Cr2PdTe6 (P-31m), +0.5% strain applied along the [11-20] axis
functional: DFT-HSE06
calculated band gap: 0.00 eV

CrNbN2 (Cm)
functional: DFT-PBEsol
volume: 9.6 Å³ per atom

Ca2AlNbO6 (Fm-3m)
functional: revTPSS
remark: doubtful
hole mass (harmonic mean over directions): 1.135 m_e

CsBaAs (P-62m)
functional: SevenNet-0 (machine-learned potential)
volume: 41.6 Å³ per atom

Ti2Fe2Rh2GaAl (P-4m2), [100], [001] shear strain component = +6.75%
functional: DFT-r2SCAN
mean distance to the nearest neighbour: 2.473 Å
shortest distance from Rh to its first shell of neighbours: 2.491 Å
longest distance from Rh to its first shell of neighbours: 2.640 Å

C8H6O4 (P-1), pressure: 2 GPa
functional: rVV10
remark: without LO-TO splitting
highest zone-center phonon frequency: 3190 cm⁻¹

Li3AgLu4Te8 (P-3m1)
functional: DFT (LDA)
volume: 25.4 Å³ per atom

Mn2TiS4 (Cm), +1.6% biaxial strain in the (001) plane, other dimensions held
functional: WC
net magnetic moment: 1.32 μB per atom

In2Al4P3Sb3 (P3m1)
functional: DFT-PBEsol
calculated band gap: 0.00 eV

Co2PdPtNi5 (P-1), ordered P-1 structure with 100% unlike-atom pairs
functional: EAM (force field)
volume: 11.7 Å³ per atom

Cs3Rb2CuSbAs (R3m)
functional: DFT-PBEsol
volume: 38.0 Å³ per atom

FePd5 (P4/mmm)
functional: EAM (force field)
shear modulus (Hill average): 52.50 GPa
Young's modulus (Hill average): 144.2 GPa
elastic constant C11: 280.0 GPa
elastic constant C12: 127.7 GPa
elastic constant C13: 169.3 GPa
elastic constant C33: 214.7 GPa